{"formula": "AlCaF6 (001) surface", "sg": "Fm-3m, #225", "case": "t_film = 4.0 Å", "xc": "r²SCAN-L", "N(E) within ~0.2 eV of EF [states/eV per atom]": 1.648}
{"formula": "CoFe2 (11-20) surface", "sg": "P-6m2, #187", "case": "t_film = 7.3 Å", "xc": "hybrid DFT (HSE06)", "remark": "doubtful: the cells may differ in a second way, such as a distortion that only some of them made, so their differences needn't come from the stated change", "N(E) within ~0.2 eV of EF [states/eV per atom]": 0.342, "spin polarisation in the vicinity of the Fermi level [%]": -14.29, "maximum site-projected spin moment [μ_B]": 3.257}
{"formula": "CdO", "sg": "P63/mmc", "xc": "DFT-PBEsol", "N(E) within ~0.2 eV of EF [states/eV per atom]": 0.152, "average band velocity magnitude at EF [10⁵ m/s]": 1.739}
{"formula": "U2BiN2", "sg": "I4/mmm", "xc": "DFT (r2SCAN)", "N(E) within ~0.2 eV of EF [states/eV per atom]": 1.003, "spin polarisation in the vicinity of the Fermi level [%]": 78.55, "maximum site-projected spin moment [μ_B]": 1.388}